At the r²SCAN+rVV10 level, a free-standing (110) film of 4 cation layers cut from tetragonal (P42/nmc) HfO2 (indexed on a 3.6 × 3.6 × 5.2 Å cell, bare, held to its symmetry) (remark: not checked against measurements; keeps its phase only while its symmetry is held; the k-mesh can miss a band edge) shows a mean IE of the two faces of 7.45 eV, an electron affinity referenced to the mean vacuum level of the two surfaces of 3.71 eV and a calculated band-gap energy (counting any surface states) of 3.74 eV.
At the RPBE//rev-vdW-DF2 level, the reaction Ni(acac)* + H* → Ni* + Hacac* on Al/Ni-terminated NiAl(110) (Hacac: acetylacetone (enol), acac: acetylacetonate) (remark: this method puts whole depositions too far uphill) shows a surface reaction energy ΔE, each adsorbate in its own cell of 1.87 eV.